Simulation summary

anatase HfO$_2$ by r2SCAN => crystal density 8.32 g/cm3, ΔE vs. competing phases 33 meV per atom, atomisation energy per atom 7.78 eV atom⁻¹ [lab value: HfO2 (monoclinic, P21/c): cohesive energy 7.6959 eV per atom (0 K); HfO2 (phase not stated): density 10 g/cm³]
GdTiMoO$_6$ (Pna2$_1$) by r2SCAN+U => crystal density 6.18 g/cm3, ΔE vs. competing phases 18 meV per atom
Ir$_4$Ga$_5$P (Pna2$_1$) by PBEsol => crystal density 12.72 g/cm3, ΔE vs. competing phases 51 meV per atom, D(E$_F$) 0.08 per eV per atom
Sc2NiAl (Fm-3m) by r2SCAN => crystal density 4.12 g/cm3, ΔE vs. competing phases 107 meV per atom, atomisation energy per atom 4.49 eV atom⁻¹, D(E$_F$) 0.54 per eV per atom
MnCo2Al3 (P-3m1) by r2SCAN => crystal density 5.72 g/cm3, atomisation energy per atom 4.31 eV atom⁻¹, D(E$_F$) 0.343 per eV per atom
Cs$_4$Ge$_3$Si (P$\bar{4}$3n) by r2SCAN => crystal density 3.99 g/cm3, ΔE vs. competing phases 0 meV per atom, atomisation energy per atom 2.66 eV atom⁻¹
Li$_2$BiSbSe$_2$S$_2$ (R$\bar{3}$m) by optB88-vdW => crystal density 5.23 g/cm3, ΔE vs. competing phases 24 meV per atom
Ni$_2$Rh$_2$Pt (I4/mmm) by r2SCAN => crystal density 13.29 g/cm3, atomisation energy per atom 5.20 eV atom⁻¹, D(E$_F$) 0.999 per eV per atom
A15 Nb$_3$Al by r2SCAN => crystal density 7.29 g/cm3, ΔE vs. competing phases 37 meV per atom, atomisation energy per atom 5.95 eV atom⁻¹, D(E$_F$) 1.65 per eV per atom [lab value: density 7.272 g/cm³ (X-ray)]
beta-CdTeO$_3$ by r2SCAN => crystal density 6.33 g/cm3, ΔE vs. competing phases -13 meV per atom, atomisation energy per atom 3.61 eV atom⁻¹ [lab value: CdTeO3 (cubic): density 5.99 g/cm³]
CsBiO3 (P63/mmc) by r2SCAN+rVV10 => crystal density 6.15 g/cm3, ΔE vs. competing phases 118 meV per atom, atomisation energy per atom 3.56 eV atom⁻¹
Ni$_3$GaTe$_2$ (P6$_3$/mmc) by r2SCAN => crystal density 7.41 g/cm3, ΔE vs. competing phases -8 meV per atom, atomisation energy per atom 3.86 eV atom⁻¹, D(E$_F$) 0.61 per eV per atom
Ta$_3$B$_4$ (Immm) by r2SCAN => crystal density 13.50 g/cm3, ΔE vs. competing phases 0 meV per atom, atomisation energy per atom 7.73 eV atom⁻¹, D(E$_F$) 0.24 per eV per atom [lab value: density 13.5 g/cm³ (D7b, orthorhombic)]
Ta3W2B (Cmcm) by r2SCAN => crystal density 17.01 g/cm3, ΔE vs. competing phases 31 meV per atom, atomisation energy per atom 8.01 eV atom⁻¹, D(E$_F$) 0.52 per eV per atom
Pt$_2$Ga (Fm$\bar{3}$m) by r2SCAN => crystal density 15.45 g/cm3, ΔE vs. competing phases 19 meV per atom, D(E$_F$) 0.34 per eV per atom
La$_6$O$_6$(O$_2$)$_5$ (C2/m) by r2SCAN+rVV10 => crystal density 5.77 g/cm3, ΔE vs. competing phases 62 meV per atom, atomisation energy per atom 5.79 eV atom⁻¹
Ba$_2$La$_2$Ga$_9$Al$_3$Th$_2$N$_{18}$ (P1) by PBEsol => crystal density 6.61 g/cm3
ScZn3 (Pm-3m) by r2SCAN => crystal density 6.10 g/cm3, ΔE vs. competing phases 99 meV per atom, atomisation energy per atom 2.37 eV atom⁻¹, D(E$_F$) 0.79 per eV per atom
Tl$_2$CaS$_2$ (R$\bar{3}$m) by rev-vdW-DF2 => crystal density 6.12 g/cm3, ΔE vs. competing phases 10 meV per atom
VRu$_2$Rh$_8$Ir (Pmm2) by r2SCAN => crystal density 12.89 g/cm3, ΔE vs. competing phases 25 meV per atom, atomisation energy per atom 5.80 eV atom⁻¹, D(E$_F$) 1.04 per eV per atom
Hg$_3$Cd$_5$As$_4$Br$_4$ (P2/m) by r2SCAN+rVV10 => crystal density 6.39 g/cm3, ΔE vs. competing phases 28 meV per atom
Mg2Cu3Zn (R-3m) by r2SCAN => crystal density 5.84 g/cm3, ΔE vs. competing phases -6 meV per atom, atomisation energy per atom 2.94 eV atom⁻¹, D(E$_F$) 0.36 per eV per atom
MgIn$_2$SnN$_4$ (Pmn2$_1$) by r2SCAN => crystal density 6.03 g/cm3, ΔE vs. competing phases 2 meV per atom, atomisation energy per atom 3.91 eV atom⁻¹
WSi$_2$As$_2$P$_2$ (R3m) by rev-vdW-DF2 => crystal density 5.36 g/cm3, ΔE vs. competing phases 52 meV per atom